compound & system & method & remark & result \\
\hline
Heusler Pd$_{2}$LiGe & neutral Li-on-Pd antisite defect (Li$_{Pd}$), 32 atoms/cell & GGA-PBEsol & doubtful: the average over energy may be far from the value at the Fermi level itself, and can even change the other way & mean density of states in a window of roughly ±0.4 eV centred on E$_{F}$ 0.399 states/eV per atom \\
rocksalt titanium(III) nitride & O-for-N substitution (O$_{N}$), sublattice concentration 1/16 & GGA-PBE & - & lattice parameter along the a axis 4.255 Å; average nearest-neighbor distance at the 6-coordinate dopant site 2.230 Å; relative change in mean atomic volume 0.412 % \\